DFT results

r²SCAN run on Sc3RhPd2Sn3 [P-62m, #189] finished: mean Bader basin volume (Sc) = 11.4 Å³, mean Bader basin volume (Rh) = 20.5 Å³, mean Bader basin volume (Pd) = 24.4 Å³, mean Bader basin volume (Sn) = 22.8 Å³
r²SCAN run on La3PdN [Pnma] finished: elastic constant (C11) = 104 GPa, elastic constant (C12) = 56.5 GPa, elastic constant (C13) = 57.7 GPa, elastic constant (C22) = 103 GPa, elastic constant (C23) = 59.3 GPa, elastic constant (C33) = 99.7 GPa
r²SCAN run on La2IrPdSi4 [Amm2, #38] finished: elastic constant (C11) = 184 GPa, elastic constant (C12) = 78.8 GPa, elastic constant (C13) = 97.0 GPa, elastic constant (C22) = 179 GPa, elastic constant (C23) = 82.3 GPa, elastic constant (C33) = 208 GPa
r2SCAN+U run on CaLaNiO4 [I4mm, #107] finished: calculated whole band gap of the insulating spin = 2.48 eV